Computed values

We ran r2SCAN+rVV10 on H2 adsorbed on a full inhibitor layer of aniline (bound by aniline → C6H6N* + ½ H2; 4.5 per nm²) on clean TiN (100) facet (1.78 nm² cell) and found that its nearest-neighbor distance from the molecule's H to surface Ti is 2.20 angstrom and its sum of the Bader net atomic charges over the adsorbed molecule is -0.01 e.